Crystal & Symmetry & Theory & ΔEf [eV atom⁻¹] \\
\hline
Pt2RhAl & P4/mmm & optB86b-vdW & -0.62 \\